First-principles data

Co3Sn4 (space group C2/m) / r2SCAN meta-GGA / volume: 17.9 Å³/atom
Hf<sub>2</sub>Pd<sub>3</sub>Cu<sub>4</sub> (space group C2/m) / r2SCAN meta-GGA / states at the Fermi level per eV per atom of its element (Hf 5d): 0.52 / states at the Fermi level per eV per atom of its element (Pd 4d): 0.14 / states at the Fermi level per eV per atom of its element (Cu 3d): 0.052
As<sub>2</sub>S<sub>3</sub> (space group Pnma) / r2SCAN+rVV10 / hole mass (along b): 0.71 m_e / hole mass (along c): 6.1 m_e / hole mass (along a): 8.5 m_e
FeRh2Pd (space group R-3m) / r2SCAN meta-GGA / resistivity times mean free path along worst axis: 11.2 ×10⁻¹⁶ Ω m² / spin polarisation of current: 14 %
NaCeMnWO<sub>6</sub> (space group R3m) / r2SCAN+U shifted to the HSE06 gap / refractive index at 589 nm (across c): 2.23 / refractive index at 589 nm (along c): 2.27
Ba<sub>2</sub>In<sub>2</sub>O<sub>5</sub> (space group P4/mmm) / r2SCAN + SOC / valence spin splitting: 0.00 meV / valence spin splitting coefficient α: 0.00 eV Å / conduction spin splitting: 0.00 meV / conduction spin splitting coefficient α: 0.00 eV Å
C<sub>10</sub>H<sub>12</sub>Cl<sub>4</sub>CoN<sub>2</sub> (space group P-1) / r2SCAN+rVV10 / electrons per atom (filled shells, C 2p): 2.6 / band centre from the valence band top (filled shells, C 2p): -5.91 eV / electrons per atom (filled shells, Cl 3p): 5.7 / band centre from the valence band top (filled shells, Cl 3p): -2.59 eV
K<sub>3</sub>CeAc<sub>3</sub>O<sub>8</sub> (space group R-3m) / r2SCAN meta-GGA / mean Bader charge (K): 0.82 e / mean Bader charge (Ce): 2.26 e / mean Bader charge (Ac): 2.19 e / mean Bader charge (O): -1.41 e
norsethite BaMg(CO<sub>3</sub>)<sub>2</sub> (space group R-3m) / r2SCAN meta-GGA / electron effective mass: 0.92 m_e
Ca<sub>2</sub>SnMoO<sub>6</sub> (space group P2<sub>1</sub>/c) / r2SCAN meta-GGA / nearest neighbours (Mo–O): 2.01 Å / nearest neighbours (Sn–O): 2.04 Å / nearest neighbours (Ca–O): 2.33 Å
Sc<sub>5</sub>MnRh<sub>6</sub> (space group Immm) / r2SCAN meta-GGA / states at the Fermi level per eV per atom of its element (Sc 3d): 0.19 / states at the Fermi level per eV per atom of its element (Mn 3d): 0.098 / states at the Fermi level per eV per atom of its element (Rh 4d): 0.13
BaAgNbS<sub>4</sub> (space group P2<sub>1</sub>/m) / r2SCAN+rVV10 / electron mass (at 9° from the normal to the ab plane): 2.2 m_e / electron mass (along b): 2.8 m_e / electron mass (at 9° from a): 3.9 m_e